Simulation summary

a-In–Ga–Zn–O with cation ratio In:Ga:Zn = 1:3:2, Ga atom (bonded to 4 O; 2.37 Å from the defect) at an O vacancy holding two H (charge +2; as one H on metal and a hydroxyl; the missing O was bonded to 2 In and 1 Ga; nearest metals Ga at 1.9 Å, In at 2.1 Å, In at 2.2 Å, Ga at 3.2 Å and Ga at 3.2 Å) / LAK on r²SCAN geometries (remark: such values missed their lab check; a learned potential made the glass) / nuclear quadrupole coupling constant C_Q of ⁷¹Ga: -19.4 MHz
F atom transfer from adsorbed PF3 to the Al-terminated RuAl(100) surface, leaving PF2* / optB88-vdW//rev-vdW-DF2 (remark: not checked against measurements; an adsorbate has partly split) / reaction energy E_rxn, non-interacting separate adsorbates: -0.43 eV
Rh2Si (space group Pnma), (011) slab, outer planes as cut: Rh2/Rh2/Rh2/Rh2 at depths of 0.0/0.9/1.3/2.2 Å, axes: 5.5 × 3.9 × 7.4 Å / r²SCAN+rVV10//rev-vdW-DF2 (remark: not checked against measurements) / surface energy per unit area (at mid-range chemical potentials): 3.57 J/m2
protolytic equilibrium [Sb(OH)5(H2O)] ⇌ [Sb(OH)6]⁻ + H⁺ in aqueous medium / ωB97M-V/SMD//B3LYP-D4 with no outer waters and a literature proton hydration energy (remark: this method missed its lab check; the method's mean absolute error on like measurements is 4.1 log units) / −log Ka at 25 °C: -0.2 / standard reaction free energy ΔG° at 25 °C: -1.0 kJ mol⁻¹
the reaction Ti(C2H5)CpCl2* → TiCpCl2* + C2H5* on Al-terminated Al3Ti(110) / RPBE//rev-vdW-DF2 (remark: this method puts whole depositions too far uphill; a bond is so stretched that an adsorbate may be little more than its pieces) / reaction energy E_rxn, non-interacting separate adsorbates: -1.07 eV
EtSH adsorbed on hydroxylated hexagonal La2O3(0001), with 10.0 OH per nm², not dissociated, surface concentration 0.83E14 cm-2 / r²SCAN+rVV10 (remark: one of several forms of this termination; the surface is metastable, as it has a lower form; at best metastable, as a reacted form is lower in r2SCAN+rVV10) / deformation energy of the surface: 0.10 eV / deformation energy of the adsorbate: 0.03 eV / adsorbate-surface interaction energy E_int at the adsorbed geometry: -0.76 eV / nonlocal dispersion contribution to the adsorption energy: -0.29 eV
AlTa2C (space group P63/mmc), Cu-on-Ta substitution / optB86b-vdW on r²SCAN geometries (remark: not checked against measurements) / heat of solution of copper (references: bulk Cu and bulk Ta): 2.67 eV
single Ru adatom on the Mo_0.75Cr_0.25 top layer of Mo(110) / RPBE (remark: the same calculation in r2SCAN+rVV10 missed its lab check on metal adatoms; the added element's arrangement is assumed) / ΔE_ads from the free atom (negative = exothermic): -5.893 eV
SiMe3(OMe) adsorbed on TiN(111), with a full layer of O in the places of the next N, coverage 1.08 per nm², intact / r²SCAN+rVV10 (remark: not checked against measurements; an idealized termination; a bond of the surface opens) / adsorption energy, defined as E(adsorbate/surface) − E(surface) − E(free adsorbate): -0.86 eV
W(110) (clean surface), reaction [C4H10O3P]H* + Hf(NMe2)4 → [C4H10O3P]Hf(NMe2)3* + HNMe2 (Hf(NMe2)4 = tetrakis(dimethylamido)hafnium) at a full inhibitor layer of butylphosphonic acid (bound by BuPO3H2 → PC4H10O3* + ½ H2; 5.4 per nm²), less one molecule per cell,, 1.48 nm² periodic slab model / r²SCAN+rVV10 (remark: the reference layer relaxed to a lower form) / interatomic distance between the reacting hydrogen and nitrogen atoms at the transition state: 1.03 Å / interatomic distance between the reacting hafnium and oxygen atoms at the transition state: 2.96 Å / interatomic distance between the reacting oxygen and hydrogen atoms at the transition state: 1.80 Å / interatomic distance between the reacting hafnium and nitrogen atoms at the transition state: 2.28 Å
brookite TiO2 with 1 Al for Ti and 1 Ta for Ti in 8 formula units, relaxed to zero stress, lowest-energy configuration sampled / HSE06 on r²SCAN+rVV10 geometries (remark: the same calculation in r2SCAN+rVV10 missed its lab check; these methods wrongly put other TiO2 phases below rutile; the brookite cell's phonons weren't tested) / total-energy difference (this phase minus rutile): -38.2 meV per formula unit
N-decorated O vacancy near the interface of amorphous SiO2 on amorphous InGaZnO4 (interface model 2), 6.6 Å deep in a-InGaZnO4, measured from interface 1 / TASK (remark: one site in one model; a metastable level in HSE06; includes a wider rearrangement of the stack; an unsure charge correction; the same calculation in HSE06 missed its lab check) / +4/+3 trap level above the valence band edge of amorphous InGaZnO4: 1.17 eV
a shorted capacitor of wurtzite Al0.67Sc0.33N (0001) between Pt(111) electrodes, 8 cation planes thick, ordered alloy with zigzag chains of the rarer cation, fcc Pt strained to fit the film, abrupt single-domain model, with Al in place of all the outermost cations at its top interface, polarized toward the top interface, at the interface that the polarization points away from / r²SCAN+rVV10 (remark: not checked against measurements) / d(outermost film cations–first electrode plane): 2.57 Å / out-of-plane buckling of the electrode's atomic layer adjacent to the film: 0.39 Å / net charge of the nearer electrode half by Bader partitioning, normalised to interface area: 0.61 e/nm² / mean Bader charge q_Bader of the film's outermost N: -1.82 e / maximum height of the film's N atoms above its outermost cation plane: 0.50 Å
HfZrO4 (space group Pc), Al on Hf's site next to a vacancy of O, polar orthorhombic phase, Hf and Zr in alternate (001) planes, charge +2, spin 1/2, on the O site with 2 Hf and 2 Zr at a mean 2.19 Å, about C1 symmetry, nucleus: Zr with 6 O at 2.01 to 2.23 Å, 3.22 Å from the atom with the most spin / hybrid DFT (HSE06) (remark: the isotropic part is numerically unsure by about 3 MHz; the isotropic part lacks core polarization) / A(⁹¹Zr) principal value (smallest in magnitude): 2.91 MHz / zirconium-91 principal hyperfine coupling (intermediate in magnitude): 3.04 MHz / ⁹¹Zr hyperfine interaction tensor eigenvalue of greatest magnitude: 3.60 MHz
the product complex of the gas-phase ligand exchange Ru(Me-amd)2(CO)2 + Si2H6 → RuH(Me-amd)(CO)2 + CH3NC(CH3)N(CH3)SiH2SiH3, singlet; Me-amd: N,N'-dimethylacetamidinate / ωB97X-D3(BJ) / relative entropy at 298 K and 1 bar (vs. separated reactants): -195.5 J/(mol K) / ruthenium–silicon interatomic distance for the additional bond joining the reactants: 2.67 Å / bond order (Mayer) of the additional Ru···Si bonding interaction between the reactants: 0.34 / ruthenium–hydrogen interatomic distance for the additional bond joining the reactants: 1.77 Å / bond order (Mayer) of the additional Ru···H bonding interaction between the reactants: 0.34 / Hirshfeld fragment charge (first reactant): 0.11 e
low quartz (silicon(IV) oxide), C-on-O substitution paired with K in an interstitial position, charge 0, C1 symmetry, local vibrational mode: the highest of 2, in a phonon gap / RPBE at r²SCAN's lattice (remark: its lab check passed, but had no case like this) / harmonic vibrational frequency: 971 1/cm